Calculated properties

According to r²SCAN, MoPd14Cu in P4/mmm has a ρλ along the worst axis of 16.6 ×10⁻¹⁶ Ω m².

According to r²SCAN, Ca$_2$Ir$_2$Sb in C2/c has a ρλ along the worst axis of 62.8 ×10⁻¹⁶ Ω m².

At the r²SCAN level, TaRhPd$_6$ in I4/mmm shows a ρλ along the worst axis of 18.1 ×10⁻¹⁶ Ω m².

According to r²SCAN, Ag$_2$ZnIn$_2$ in C2/c has a ρλ along the worst axis of 13.2 ×10⁻¹⁶ Ω m².

According to r²SCAN, Sr$_3$Zn$_2$Ga in P4/mmm has a ρλ along the worst axis of 23.9 ×10⁻¹⁶ Ω m².

At the r²SCAN level, NbNi$_6$Al in P-6m2 shows a ρλ along the worst axis of 54.5 ×10⁻¹⁶ Ω m².

According to r²SCAN, La$_2$MgAu$_3$Al$_4$ in P-4m2 has a ρλ along the worst axis of 22.4 ×10⁻¹⁶ Ω m².

At the r²SCAN level, NbCrGaC in P-6m2 shows a ρλ along the worst axis of 894 ×10⁻¹⁶ Ω m².